Compound & Symmetry & Case & Theory & Quadrupole coupling eQVzz/h of ⁶⁹Ga [MHz] & Net spin on the atom (in its Voronoi cell) [electrons] \\
\hline
β-Ga2O3 & C2/m & Li on Ga's site next to Zr on Ga's site, charge +1, spin 1, on the Ga site with 4 O at a mean 1.84 Å and the Ga site with 6 O at a mean 2.00 Å, about C1 symmetry, nucleus: Ga with 6 O at 1.92 to 2.09 Å, 2.02 Å from the atom with the most spin & r²SCAN on HSE06 geometries & 11.8 & -0.007 \\